DFT results

m-HfO₂(1̄11) fluorinated to 18.3 F per nm², reaction Hf(acac)2* + F* + Sn(acac)2(g) → Hf(acac)3* + SnF(acac)(g) at a top Hf atom (originally bonded to already come out onto the surface, 6.3 Å from its site, and has 6 F), restructured surface, 1.31 nm² supercell by rev-vdW-DF2//r2SCAN+rVV10 (remark: not checked against measurements; crowded by its periodic images; the surface has many rebuilt forms, and lower ones may exist; the surface is metastable, as it has a lower form) → ligand-uptake reaction energy -0.24 eV
Heusler AlTiCu₂ by TASK (remark: not checked against measurements) → ρ₀λ product (constant mean free path approximation) 11.5 ×10⁻¹⁶ Ω m²
5-fold site on the GaF₃(011̄2) surface, reaction GaI2* + F* + SiI4(g) → GaI3* + SiFI3(g) at a top Ga atom (originally bonded to 5 F), surface unit cell of 2.01 nm² by HSE06-D3(BJ)//r2SCAN+rVV10 (remark: not checked against measurements; a state may be metastable) → ligand-uptake reaction energy 0.00 eV
PdIrB (space group Fdd2), geometry optimized at the r²SCAN level, axis convention c < a < b by LAK + Boltzmann transport with a constant relaxation time (remark: the same calculation in r2SCAN missed its lab check on Hall coefficients for a constant mean free path) → ordinary Hall coefficient for B ∥ a and ω_cτ ≪ 1 at 295 K (R_H < 0 for electrons) -3.99 ×10⁻¹⁰ m³/C, ordinary R_H at 295 K (H ∥ b, low-field limit, negative if electron-like) -0.623 ×10⁻¹⁰ m³/C, initial slope dρ_H/dB of the ordinary Hall resistivity at 295 K for B ∥ c (negative if electron-like) 2.49 ×10⁻¹⁰ m³/C, directional mean of the ordinary Hall coefficient for ω_cτ ≪ 1 at 295 K (R_H < 0 for electrons) -0.709 ×10⁻¹⁰ m³/C
dried amorphous SiO2, with strained, exposed Si and 1.4 free OH per nm², reaction Ge2H6 → GeH3* + GeH3* (opening one of the surface's Si-O bonds), 1.45 nm² cell by rev-vdW-DF2//r2SCAN+rVV10 (remark: not checked against measurements; one patch of a glass that a learned potential made; the slab has a lower form) → ΔE_rxn (separated reactants → adsorbed products) -0.50 eV
CH₃CHCH* dissociation to CH₃CCH* + H* over the Ru/Si-terminated CsCl-type RuSi(110) slab by r2SCAN+rVV10//rev-vdW-DF2 (remark: the same calculation in rev-vdW-DF2 missed its lab check) → activation barrier relative to the adsorbed reactant 0.89 eV
an N vacancy near the interface of Si3N4 on the polar faces of GaN, 1.4 Å into the amorphous Si3N4 from interface 2, the N face, (000-1), of GaN against Si3N4, at a site bonded to 3 Si by DFT-HSE06 (remark: one site in one model) → net magnetic moment (spin only) in charge state -1 0.00 Bohr magnetons, d(Si–Si), shortest across the vacancy in the -1 charge state 2.38 Å
elementary step SiH₂F* + * → SiH₂* + F* on Mo(321) by r2SCAN+rVV10//rev-vdW-DF2 (remark: not checked against measurements) → surface reaction energy ΔE, each adsorbate in its own cell -0.42 eV
C (space group Fd-3m), O on C's site next to a vacancy of C, charge -1, spin 3/2, about Cs symmetry, nucleus: C with 3 C at 1.49 to 1.50 Å, 4.23 Å from the atom with the most spin, mean of 3 alike by PBEsol on HSE06 geometries (remark: the ground state is unsure) → ¹³C Fermi contact term a 76.8 MHz, dipolar part of the ¹³C hyperfine interaction, (A∥ − A_iso)/2 17.1 MHz, site spin magnetisation (Voronoi-cell integration) 0.487 electrons
AlMe3 adsorbed on Ge(100)-(2×1), with one OH and one H on each dimer, and every OH on the same side of the row, molecularly adsorbed at 0.78 per nm² by HSE06-D3//r2SCAN+rVV10 (remark: not checked against measurements; counts from the monomer, though the vapour can be largely dimers; at best metastable, as a reacted form is lower in r2SCAN+rVV10) → adsorption energy (negative if bound) -1.53 eV
clean Ru(101̄0) surface, reaction aniline → C6H6N* + H* (by C-H scission), 0.92 nm² surface unit cell by r2SCAN+rVV10 (remark: not checked against measurements; r2SCAN+rVV10's magnetism here may be an artefact) → ΔE_rxn (separated reactants → adsorbed products) -3.59 eV
the reaction SiBr2I* → SiBrI* + Br* on Si-terminated Mo3Si(110) by harmonic transition-state theory on RPBE//rev-vdW-DF2 → 200 °C forward rate constant, log10(k/s⁻¹) 9.9, 300 °C forward rate constant, log10(k/s⁻¹) 10.4, 400 °C forward rate constant, log10(k/s⁻¹) 10.8, lg(k_rev/s⁻¹) at 300 °C, site-normalised, unit coverages 10.5
thermal ALD of Rh on Rh(111) using CpRh(butadiene) followed by O₂ and then NH₃, doses: 10 Pa for 2 s then 100 Pa for 10 s then 100 Pa for 10 s, with 5 s purges by a mean-field microkinetic model on optB88-vdW//rev-vdW-DF2 (worse than guessing on published processes) (remark: this model missed its lab check; the precursor already loosens a ligand as it lands; the model has no sink for the precursor's carbon, so any that stays limits growth; no growth of Rh, with solid C favoured; that may be false, as this functional puts deposition too far uphill) → net growth per cycle of rhodium at a deposition temperature of 100 °C 0.00 atoms/nm²
Ga vacancy near the interface of Al2O3 on GaN(0001), 6.1 Å inside GaN from its Ga-polar (0001) interface with Al₂O₃ (interface 1), bonded to 4 N by DFT-HSE06 (remark: one site in one model; this method missed its lab check) → E_T,vert(0→-1) − E_V(GaN) 1.91 eV, relaxation energy after the vertical transition from charge 0 to -1 0.51 eV, E_T,vert(-1→0) − E_V(GaN) 0.89 eV, relaxation energy after the vertical transition from charge -1 to 0 0.52 eV, mass-weighted displacement ΔQ between charge states 0 and -1 2.6 amu^½ Å
antipolar Hf₀.₅Zr₀.₅O₂ (orthorhombic, Pbca, No. 61) with cation-site occupancies of 12.5% Al and 6.25% Ti and a compensating O-site vacancy fraction of 3.12%, fully relaxed, single Hf₁₃Zr₁₃Al₄Ti₂O₆₂ SQS by r2SCAN+rVV10 → Q_Bader(Al), mean 2.59 e, Q_Bader(Hf), mean 2.72 e, Q_Bader(Zr), mean 2.68 e, Q_Bader(Ti), mean 2.33 e, Q_Bader(O), mean -1.38 e
clean W(110) surface, isopropoxodimethylaluminium adsorbed on a full inhibitor layer of aniline (bound by aniline → C6H6N* + ½ H2; 2.0 per nm²), A = 1.48 nm², P = 10 Pa by transition-state theory on optB88-vdW//r2SCAN+rVV10 (remark: not checked against measurements; with estimated vibrations) → log₁₀ of the equilibrium fractional surface coverage of the undissociated molecule at 250 °C, reactions excluded -1.5